Simulation summary

C9H6N6 (space group P-1) / r²SCAN+SOC / r2SCAN gap with the coupling: 3.56 eV
BaCdP2O7 (space group P-1) / r²SCAN+SOC / r2SCAN gap with the coupling: 4.53 eV
La6TeO12 (space group R-3) / r²SCAN+SOC / r2SCAN gap with the coupling: 3.57 eV
AgS2 (space group C2/m) / r²SCAN+SOC / r2SCAN gap with the coupling: 0.13 eV
CeMgPN (space group R-3m) / r²SCAN+SOC / r2SCAN gap with the coupling: 0.98 eV
C14H26N4O10 (space group P-1) / r²SCAN+SOC / r2SCAN gap with the coupling: 3.42 eV
Ca6Ge2O (space group Fm-3m) / r²SCAN+SOC / r2SCAN gap with the coupling: 0.54 eV
C12H16Cd5Cl2N28O2 (space group P-1) / r²SCAN+SOC / r2SCAN gap with the coupling: 3.61 eV
KTl2AlF6 (space group Fm-3m) / r²SCAN+SOC / r2SCAN gap with the coupling: 4.77 eV
Ba3OSe2 (space group C2/c) / r²SCAN+SOC / r2SCAN gap with the coupling: 2.96 eV
LaY2ScS6 (space group R3) / r²SCAN+SOC / r2SCAN gap with the coupling: 2.64 eV
Rb2Pb3Br8 (space group C2/m) / r²SCAN+SOC / r2SCAN gap with the coupling: 2.94 eV